Calculated properties

Pt6GaSn (space group Fm-3m), at 6 GPa | DFT-r2SCAN | volume: 15.3 Å³ per atom
Mo2Se3Te (space group P-1), P-1 order with 46% unlike pairs | rVV10 | volume: 23.1 Å³ per atom